1. Ru3Rh [P63/mmc], Pt substituting for Ru, 1 in 18: DFT (r2SCAN) average DOS within approximately ±0.4 eV of the Fermi level 0.928 states/eV per atom